Calculated properties

Q: What does LAK + defect scattering theory give for a V(Mo) center in molybdenum disilicide [I4/mmm, #139] (remark: not checked against measurements; only the initial slope, as a whole at.% may add far less)?
A: The residual resistivity in the dilute limit (averaged over directions) is 75.3 μΩ cm per at.%.

Task: estimate the PBE0-D3(BJ)/SMD//B3LYP-D4 with no outer waters result for the reaction [Ru(H2O)6]³⁺ + HPO4²⁻ ⇌ [Ru(HPO4)(H2O)5]⁺ + H2O in aqueous solution (ligand, in any protonation state: phosphate) (remark: the same calculation in ωB97M-V/SMD missed its lab check; the method's mean absolute error on like measurements is 8.8 log units).
Answer: log10 of the binding constant at 25 °C 28.3

Q: What does r²SCAN give for Zn-site-doped InGaZnO4 (R3m, Hf/(Hf + Zn) = 6.25 at.%, N_Hf = 7.7×10²⁰ cm⁻³) (gallium and zinc occupying different crystal layers, neutral dopant superlattice, r2SCAN cell parameters of the undoped host, SOC excluded) (remark: not checked against measurements)?
A: The dopant scattering potential for electrons (rms matrix element times cell volume, between states 0.60 Å⁻¹ apart and 1.09 eV from the band edge) is 16 eV Å³.

Q: What does PBEsol ΔSCF on HSE06 geometries give for a Ga atom (bonded to 4 N at 1.92 to 1.99 Å; 1.3 Å into the GaN from the interface at the N face (000-1) of GaN) in a stack of GaN with SiO2 films on its polar faces (remark: atoms' shifts narrowly missed their lab check; one small model of the interface)?
A: The core-level Ga 2p binding-energy shift (relative to the mean line inside the GaN) is 0.19 eV, the initial-state part of the Ga 2p shift (relative to the mean line inside the GaN) is 0.05 eV and the final-state (screening) part of the Ga 2p shift (relative to the mean line inside the GaN) is 0.14 eV.

Q: What does ωB97X-D3(BJ) give for gaseous FeOBr2 (name: dibromooxoiron)?
A: The Fe-O distance is 1.576 Å, the Fe-Br distance (center to ligand) is 2.252 Å, the Br-Fe-Br angle is 141 degrees and the Br-Fe-O angle is 109 degrees.

Q: What does harmonic transition-state theory on RPBE//rev-vdW-DF2 give for scission of surface-bound CH3N(CH3)CH2CN(CH3)CH3 into surface-bound CH3N(CH3)CH2C and N(CH3)2 on the Al/Ni termination of NiAl(110)?
A: The log10 of the forward rate constant in s⁻¹ (200 °C) is 9.4, the log10 of the forward rate constant in s⁻¹ (300 °C) is 10.2, the log10 of the forward rate constant in s⁻¹ (400 °C) is 10.7 and the log10 of the backward rate constant in s⁻¹ (300 °C, per site at unit coverages) is 5.0.

Q: What does r²SCAN give for an O atom (neighbours Ga at 1.85 Å (which has 4 O), Zn at 1.89 Å (4 O), Zn at 1.94 Å (4 O)) in In-Ga-Zn oxide (amorphous, 1:3:6 metal atomic ratio) (defect-free quenched configuration #3) (remark: not checked against measurements; a learned potential made the glass)?
A: The initial-state O 1s binding-energy shift (relative to its element's mean in the defect-free film) is -0.25 eV.

Task: estimate the HSE06//r2SCAN+rVV10 result for the removal of one surface atom as H2O(g) on fully dehydroxylated, siloxane-bridged α-quartz SiO2(0001) following uptake of 3.5 HCl/nm² on the clean surface (1.44 nm^2 surface supercell) (remark: not checked against measurements; a rebuilt layer, which a real surface needn't reach; an upper bound).
Answer: removal energy (at the easiest site found, with any ligands taken from the surface) 1.11 eV

Q: What does rev-vdW-DF2 give for the dissociation step *Rh(CH2CHCH2)3 → *Rh(CH2CHCH2)2 + *CH2CHCH2 on the (111) facet of Rh (remark: this method missed its lab check; it probably has a faster way to split; the saddle is mainly another motion than the bond's breaking)?
A: The activation barrier from the adsorbed reactant is 0.46 eV and the energy of the transition state relative to the gas-phase reactant is -0.83 eV.

Task: estimate the CCSD(T)//PBE0-D3(BJ) result for the gas-phase reaction PH2(NiPr2) → PH2 + NiPr2 (remark: not checked against measurements).
Answer: bond dissociation enthalpy at 298 K 264.9 kJ/mol

Task: estimate the a collision-limit estimate on CCSD(T)//PBE0-D3(BJ) result for the gas-phase reaction AsPhCl2 → AsCl2 + Ph (remark: not checked against measurements).
Answer: log10 of an upper bound on the high-pressure rate constant in s⁻¹ (200 °C) -14.2, log10 of an upper bound on the high-pressure rate constant in s⁻¹ (300 °C) -8.4 and log10 of an upper bound on the high-pressure rate constant in s⁻¹ (400 °C) -4.3

Task: estimate the B3LYP-D4/C-PCM result for the second intermediate in the aqueous cleavage of the Si-N bond of Si(NHSiH3)2F-NHSiH3 (a cluster model of silicon nitride) by OH⁻ with N(CH3)4⁺ (3 further explicit waters, etchant at 1 mol/L, its parts already together, associative path; at this point: adduct).
Answer: Si-N distance (bond to the leaving group) 1.971 Å, Si-O distance (new bond) 1.692 Å and angle between the new bond and the bond to the leaving group 86 degrees